DFT results

InAl$_3$N$_3$Sb (space group P3m1) / r2SCAN+rVV10 / lowest optical-branch frequency at the BZ center (negative for an imaginary mode): 26.63 cm⁻¹